DFT-r2SCAN run on K3NdSm2O6 (C2/m) finished: electron m* at 12° relative to [101] = 0.69 m_0, electron effective mass perpendicular to that direction = 0.70 m_0
DFT-r2SCAN run on Cd3Se2O6Cl2 (#12) finished: electron m* at 8° relative to [101] = 0.40 m_0, effective electron mass in the b direction = 0.80 m_0, electron m* at 9° relative to [10−1] = 2.0 m_0
r²SCAN+rVV10 run on Tl2TeF (#12) finished: effective electron mass in the b direction = 0.50 m_0, electron mass 32° off the ab-plane normal = 0.51 m_0, electron m* at 13° relative to [10−1] = 0.70 m_0
r²SCAN+U run on VSn2CsF8 (#2) finished: electron m* at 9° relative to [1−1−1] = 34 m_0, electron m* at 5° relative to [1−11] = 40 m_0